DFT results

1. Fe1 Mn1 Pb4 Se4 Te2 (space group P3m1), 1 + 1 superlattice: PET-OMat-S (machine-learned potential) formation energy per atom -0.32 eV atom⁻¹
2. EuGe$_2$ (europium digermanide) (space group P6/mmm): LDA formation energy per atom -0.62 eV atom⁻¹